Simulation summary

According to r²SCAN+U+rVV10, Ni<sub>5</sub>Te<sub>4</sub>O<sub>12</sub>Br<sub>2</sub> [No. 15] has an average QTAIM atomic volume of Ni of 9.4 Å3, an average QTAIM atomic volume of Te of 20.2 Å3, an average QTAIM atomic volume of Br of 34.6 Å3 and an average QTAIM atomic volume of O of 12.8 Å3.

According to DFT (r2SCAN), Ga<sub>3</sub>Mn<sub>2</sub>Cr<sub>4</sub>C<sub>3</sub> [No. 15] has an average QTAIM atomic volume of Cr of 9.6 Å3, an average QTAIM atomic volume of Mn of 10.2 Å3, an average QTAIM atomic volume of Ga of 16.5 Å3 and an average QTAIM atomic volume of C of 9.9 Å3.

At the DFT (r2SCAN) level, RhRuMnV [No. 216] shows an average QTAIM atomic volume of V of 9.4 Å3, an average QTAIM atomic volume of Mn of 10.2 Å3, an average QTAIM atomic volume of Ru of 17.5 Å3 and an average QTAIM atomic volume of Rh of 17.4 Å3.

According to DFT (r2SCAN), alpha-ErLiO<sub>2</sub> has an average QTAIM atomic volume of Li of 3.6 Å3, an average QTAIM atomic volume of Er of 12.4 Å3 and an average QTAIM atomic volume of O of 16.5 Å3.

According to DFT (r2SCAN), CrMo<sub>4</sub>Ti [No. 12] has an average QTAIM atomic volume of Ti of 9.8 Å3, an average QTAIM atomic volume of Mo of 16.9 Å3 and an average QTAIM atomic volume of Cr of 12.7 Å3.

According to DFT (r2SCAN), Al<sub>4</sub>Ba<sub>3</sub>O<sub>9</sub> [No. 2] has an average QTAIM atomic volume of Ba of 26.2 Å3, an average QTAIM atomic volume of Al of 3.5 Å3 and an average QTAIM atomic volume of O of 17.9 Å3.

At the DFT (r2SCAN) level, InAuRh<sub>2</sub> [No. 123] shows an average QTAIM atomic volume of Rh of 16.1 Å3, an average QTAIM atomic volume of Au of 17.6 Å3 and an average QTAIM atomic volume of In of 14.2 Å3.

At the r²SCAN+U level, Ti<sub>2</sub>FeKO<sub>6</sub> [No. 15] shows an average QTAIM atomic volume of K of 19.4 Å3, an average QTAIM atomic volume of Fe of 10.2 Å3, an average QTAIM atomic volume of Ti of 7.9 Å3 and an average QTAIM atomic volume of O of 17.5 Å3.

At the r²SCAN+rVV10 level, SmTl<sub>9</sub>Te<sub>6</sub> [No. 87] shows an average QTAIM atomic volume of Tl of 29.3 Å3, an average QTAIM atomic volume of Sm of 20.2 Å3 and an average QTAIM atomic volume of Te of 39.6 Å3.

According to DFT (r2SCAN), briartite (FeCu<sub>2</sub>GeS<sub>4</sub>) has an average QTAIM atomic volume of Cu of 13.5 Å3, an average QTAIM atomic volume of Fe of 13.1 Å3, an average QTAIM atomic volume of Ge of 13.5 Å3 and an average QTAIM atomic volume of S of 23.4 Å3.

At the r²SCAN+rVV10 level, BiHgO2Br [P21/m] shows an average QTAIM atomic volume of Bi of 21.7 Å3, an average QTAIM atomic volume of Hg of 20.0 Å3, an average QTAIM atomic volume of O of 13.6 Å3 and an average QTAIM atomic volume of Br of 33.3 Å3.

At the DFT (r2SCAN) level, Pd<sub>2</sub>CoSe<sub>2</sub> [No. 72] shows an average QTAIM atomic volume of Co of 10.5 Å3, an average QTAIM atomic volume of Pd of 16.3 Å3 and an average QTAIM atomic volume of Se of 18.5 Å3.

At the DFT (r2SCAN) level, Al<sub>3</sub>AuLa<sub>3</sub>Ge<sub>2</sub> [No. 189] shows an average QTAIM atomic volume of La of 22.9 Å3, an average QTAIM atomic volume of Au of 32.1 Å3, an average QTAIM atomic volume of Al of 16.9 Å3 and an average QTAIM atomic volume of Ge of 28.9 Å3.

According to r²SCAN+rVV10, AcLi<sub>2</sub>KCl<sub>6</sub> [No. 146] has an average QTAIM atomic volume of K of 20.6 Å3, an average QTAIM atomic volume of Li of 3.5 Å3, an average QTAIM atomic volume of Ac of 25.6 Å3 and an average QTAIM atomic volume of Cl of 30.3 Å3.

At the DFT (r2SCAN) level, Sn<sub>4</sub>TiO<sub>10</sub> [No. 2] shows an average QTAIM atomic volume of Ti of 7.0 Å3, an average QTAIM atomic volume of Sn of 9.8 Å3 and an average QTAIM atomic volume of O of 13.0 Å3.

According to DFT (r2SCAN), Pd4Zn8In [Pmm2] has an average QTAIM atomic volume of Pd of 17.8 Å3, an average QTAIM atomic volume of Zn of 13.0 Å3 and an average QTAIM atomic volume of In of 22.2 Å3.

At the r²SCAN+U level, NiPtCrO6 [P-31c] shows an average QTAIM atomic volume of Ni of 8.6 Å3, an average QTAIM atomic volume of Pt of 11.6 Å3, an average QTAIM atomic volume of Cr of 6.6 Å3 and an average QTAIM atomic volume of O of 10.7 Å3.

According to r²SCAN+rVV10, C<sub>22</sub>H<sub>16</sub>CuN<sub>10</sub>O<sub>6</sub> [No. 2] has an average QTAIM atomic volume of Cu of 10.1 Å3, an average QTAIM atomic volume of C of 10.0 Å3, an average QTAIM atomic volume of O of 16.1 Å3, an average QTAIM atomic volume of N of 10.6 Å3 and an average QTAIM atomic volume of H of 5.7 Å3.

According to DFT (r2SCAN), ZnTiHf<sub>2</sub>N [No. 123] has an average QTAIM atomic volume of Hf of 16.1 Å3, an average QTAIM atomic volume of Ti of 12.4 Å3, an average QTAIM atomic volume of Zn of 22.2 Å3 and an average QTAIM atomic volume of N of 11.7 Å3.

According to DFT (r2SCAN), Ag4Mo5O17 [P-1] has an average QTAIM atomic volume of Ag of 18.7 Å3, an average QTAIM atomic volume of Mo of 9.4 Å3 and an average QTAIM atomic volume of O of 14.0 Å3.

According to r²SCAN+U, VYBaO<sub>4</sub> [No. 62] has an average QTAIM atomic volume of Ba of 22.3 Å3, an average QTAIM atomic volume of Y of 12.1 Å3, an average QTAIM atomic volume of V of 8.2 Å3 and an average QTAIM atomic volume of O of 13.4 Å3.

According to DFT (r2SCAN), Mg<sub>23</sub>Y<sub>6</sub>Te [No. 225] has an average QTAIM atomic volume of Y of 22.0 Å3, an average QTAIM atomic volume of Mg of 24.5 Å3 and an average QTAIM atomic volume of Te of 41.0 Å3.

According to DFT (r2SCAN), Zn<sub>5</sub>Rh<sub>6</sub>Mn [No. 65] has an average QTAIM atomic volume of Mn of 9.9 Å3, an average QTAIM atomic volume of Rh of 16.3 Å3 and an average QTAIM atomic volume of Zn of 10.5 Å3.

At the DFT (r2SCAN) level, Ag<sub>4</sub>Mg<sub>5</sub>Ba<sub>2</sub> [No. 69] shows an average QTAIM atomic volume of Ba of 31.2 Å3, an average QTAIM atomic volume of Mg of 12.1 Å3 and an average QTAIM atomic volume of Ag of 42.5 Å3.

At the DFT (r2SCAN) level, SnPd<sub>2</sub>La [No. 62] shows an average QTAIM atomic volume of La of 22.5 Å3, an average QTAIM atomic volume of Pd of 22.3 Å3 and an average QTAIM atomic volume of Sn of 21.7 Å3.

At the r²SCAN+U level, Fe<sub>3</sub>PaB<sub>4</sub>O<sub>12</sub> [No. 1] shows an average QTAIM atomic volume of Fe of 9.1 Å3, an average QTAIM atomic volume of Pa of 15.5 Å3, an average QTAIM atomic volume of B of 1.5 Å3 and an average QTAIM atomic volume of O of 13.1 Å3.

According to DFT (r2SCAN), Ca2Pt3ZnAl4 [P-4m2] has an average QTAIM atomic volume of Ca of 13.6 Å3, an average QTAIM atomic volume of Pt of 35.4 Å3, an average QTAIM atomic volume of Zn of 19.9 Å3 and an average QTAIM atomic volume of Al of 8.5 Å3.

According to DFT (r2SCAN), Al<sub>2</sub>GaCo [No. 63] has an average QTAIM atomic volume of Co of 21.2 Å3, an average QTAIM atomic volume of Ga of 15.6 Å3 and an average QTAIM atomic volume of Al of 9.3 Å3.

At the r²SCAN+rVV10 level, Bi<sub>2</sub>Ca<sub>5</sub> [No. 15] shows an average QTAIM atomic volume of Ca of 24.4 Å3 and an average QTAIM atomic volume of Bi of 61.7 Å3.

At the DFT (r2SCAN) level, Hf4Zn3Ga [Pmmm] shows an average QTAIM atomic volume of Hf of 16.6 Å3, an average QTAIM atomic volume of Zn of 18.4 Å3 and an average QTAIM atomic volume of Ga of 20.7 Å3.

At the DFT (r2SCAN) level, ZnRh<sub>6</sub>Ni [No. 12] shows an average QTAIM atomic volume of Ni of 10.3 Å3, an average QTAIM atomic volume of Rh of 14.3 Å3 and an average QTAIM atomic volume of Zn of 10.2 Å3.

At the DFT (r2SCAN) level, TiSc<sub>3</sub>K<sub>3</sub>S<sub>8</sub> [No. 166] shows an average QTAIM atomic volume of K of 20.9 Å3, an average QTAIM atomic volume of Sc of 10.1 Å3, an average QTAIM atomic volume of Ti of 9.1 Å3 and an average QTAIM atomic volume of S of 30.6 Å3.